Compound; Symmetry; Functional; E_f [eV per atom]
monoclinic K₂BaNpSe₄; P2/m, #10; r2SCAN+rVV10; -1.77
tetragonal V₅Fe₄P₄; I4/m, #87; r2SCAN; -0.64
monoclinic CsPb(BF₄)₃; Cm, #8; r2SCAN; -3.07
Ti2MoCu; P4/mmm; r2SCAN; -0.13
orthorhombic NiRh₃As₂; Ibam, #72; r2SCAN; -0.39
SrMg2Br6; P-31m; r2SCAN+rVV10; -1.92
Y4Ti3SnO14; R-3m; r2SCAN; -3.44
tetragonal YTiNi₂; P4/mmm, #123; r2SCAN; -0.33
monoclinic BaYAgS₃; C2/m, #12; r2SCAN+rVV10; -1.91
trigonal Ti₅Cr₇; P-3m1, #164; r2SCAN; 0.15
tetragonal Cs₂TaBr₂Cl₄; I4/mmm, #139; r2SCAN+rVV10; -1.89
monoclinic Cu₇AgAu₄; C2/m, #12; r2SCAN; 0.04
tetragonal Zr₅Au₄Al; P4/mmm, #123; r2SCAN; -0.52
hexagonal Lu₅Ir₃; P6₃/mcm, #193; r2SCAN; -0.89
tetragonal Sr₂Pd₄As₃P; P-4m2, #115; r2SCAN; -0.83
monoclinic Ni₂RhSi₂; C2/m, #12; r2SCAN; -0.56
AcNpO4(OH)2; P-1; r2SCAN; -2.47
monoclinic Li₂PaS₃; C2/m, #12; r2SCAN; -1.73
trigonal LiMnTeO₆; P312, #149; r2SCAN; -1.42
rhombohedral K₃Bi₃US₈; R-3m, #166; r2SCAN+rVV10; -1.11
rhombohedral Ca₂Ag₉Sn; R-3m, #166; r2SCAN; -0.10
tetragonal YZr₄Zn₅; P4/mmm, #123; r2SCAN; -0.32
rhombohedral Rh₂PtCu; R3m, #160; r2SCAN; -0.02
MgPt6Ga8; R-3; r2SCAN; -0.69